formula  system  method  remark  Cl–O bond length to the surface [Å]  Cl–Zn bond length to the surface [Å]  H···A contact length of the accepted hydrogen bond (D = O) [Å]  height relative to the topmost heavy atom of the surface before adsorption [Å]
hydroxylated wurtzite ZnO(0001), with 5.6 bridging OH per nm²  Cl atom (bonded to O and Zn of the surface; accepting an H bond from O) of reacted Cl2 (split into Cl (on Zn) and Cl (on O and Zn)), coverage 0.92 per nm²  r2SCAN+rVV10  the slab has an unscreened polarization field; other products may be lower  1.69  2.53  2.52  0.9